Compound; Theory; Remark; Result
CdNi/a-HfO2 interface; r²SCAN; "a learned potential made the glass; this method failed a lab check: effective work function on HfO₂"; effective work function 3.84 eV
Mo3W/a-SiO2 interface; r²SCAN; a learned potential made the glass; "effective work function 3.96 eV; work function of the parted electrode 4.06 eV; unrelaxed work of separation 1.72 J/m²"
cubic Cu3VS4(110) with an orthorhombic Na2PtO2(011) overlayer, coincidence cell 2; r2SCAN+rVV10 with HSE06 band edges; -; "valence offset (film less substrate) 0.507 eV; conduction offset (film less substrate) 1.69 eV"
t-HfO2(101) with a trigonal SrZn2P2(0001) overlayer; r2SCAN+rVV10 with HSE06 band edges; -; "valence offset (film less substrate) 3.55 eV; conduction offset (film less substrate) -1.31 eV"